First-principles data

## triclinic ZnMoO4, silver interstitial
the study of a defect (r2SCAN, against HSE06's band edges) results
ΔHf of the defect at EF = E_VBM + Eg/2 in its most favorable growth limit: 0.38 eV
ΔEf of the interstitial (EF at mid-gap, μ of the pure element): 0.38 eV

## Cu2 Ge1 O3 (Cc), gallium at the germanium position
the study of a defect (r2SCAN, against HSE06's band edges) results
ΔHf of the defect at EF = E_VBM + Eg/2 in its most favorable growth limit: -0.02 eV
defect formation energy at mid-gap on the lowest-energy site under the most favorable growth conditions: -0.02 eV

## dry ice (CO2), arsenic at the oxygen position
the study of a defect (r2SCAN+rVV10, against HSE06's band edges) results
ΔHf of the defect at EF = E_VBM + Eg/2 in its most favorable growth limit: 3.65 eV

## Ga6 O14 Sr5 (P2_1/c), lanthanum at the strontium position
the study of a defect (r2SCAN, against HSE06's band edges) results
ΔHf of the defect at EF = E_VBM + Eg/2 in its most favorable growth limit: -0.85 eV

## scheelite-type BaMoO4 (I4_1/a), beryllium interstitial
the study of a defect (r2SCAN, against HSE06's band edges) results
ΔHf of the defect at EF = E_VBM + Eg/2 in its most favorable growth limit: 0.88 eV
ΔEf of the interstitial (EF at mid-gap, μ of the pure element): -1.72 eV

## As2 Bi4 Se3 (P-3m1), cobalt interstitial
the study of a defect (r2SCAN+rVV10, against HSE06's band edges) results
ΔHf of the defect at EF = E_VBM + Eg/2 in its most favorable growth limit: 1.56 eV
ΔEf of the interstitial (EF at mid-gap, μ of the pure element): 0.62 eV

## Cd1 S2 Zn1 (P-4m2), bismuth at the sulfur position
the study of a defect (r2SCAN, against HSE06's band edges) results
ΔHf of the defect at EF = E_VBM + Eg/2 in its most favorable growth limit: 1.93 eV

## Cd2 Hg1 Te3 (Cc), lithium interstitial
the study of a defect (r2SCAN+rVV10, against HSE06's band edges) results
ΔHf of the defect at EF = E_VBM + Eg/2 in its most favorable growth limit: 0.26 eV
ΔEf of the interstitial (EF at mid-gap, μ of the pure element): -1.35 eV

## MgCdGe2As4 (I-4), interstitial Ni
the study of a defect (r2SCAN+rVV10, against HSE06's band edges) results
ΔHf of the defect at EF = E_VBM + Eg/2 in its most favorable growth limit: 1.92 eV
ΔEf of the interstitial (EF at mid-gap, μ of the pure element): 1.15 eV

## Zn2Ga2O5 (R3m), interstitial Cu
the study of a defect (r2SCAN, against HSE06's band edges) results
ΔHf of the defect at EF = E_VBM + Eg/2 in its most favorable growth limit: 0.84 eV
ΔEf of the interstitial (EF at mid-gap, μ of the pure element): 0.84 eV

## As1 Cd2 Ge2 P3 (C2), lithium interstitial
the study of a defect (r2SCAN, against HSE06's band edges) results
ΔHf of the defect at EF = E_VBM + Eg/2 in its most favorable growth limit: 0.68 eV
ΔEf of the interstitial (EF at mid-gap, μ of the pure element): -0.61 eV

## As1 Be1 P1 Si1 (Cc), carbon at the phosphorus position
the study of a defect (r2SCAN, against HSE06's band edges) results
ΔHf of the defect at EF = E_VBM + Eg/2 in its most favorable growth limit: 1.50 eV